| compound | symmetry | case | theory | remark | E_form [eV] |
|---|---|---|---|---|---|
| La₂Cu₃Al intermetallic | P6₃/mmc | neutral Cu-on-Al antisite defect, relative to the pure elements, supercell of 36 atoms | hybrid DFT (HSE06) | doubtful: it includes the strain energy of another functional's geometry | 1.06 |